Computed values

Task: estimate the PET-MAD-S 1.6+D3(BJ) (machine-learned potential) result for triclinic C$_{12}$H$_4$I$_4$O$_2$S$_4$ (P-1, No. 2) (remark: without LO-TO splitting).
Answer: maximum zone-center phonon frequency (no LO-TO splitting) 3170 cm-1

Q: What does PBEsol give for tetragonal Mn$_2$FeAl$_3$ (P4/mmm, No. 123) (-2% (001) biaxial strain)?
A: The magnetization M is 0.00 μB/atom.

Task: estimate the r²SCAN result for monoclinic La$_3$Tl$_4$Sn$_2$ (C2/m, No. 12).
Answer: atomic volume 30.7 Å^3/atom

Q: What does LDA give for trigonal CoAg$_4$Cu$_3$ (P3m1, No. 156)?
A: The magnetization M is 0.21 μB/atom.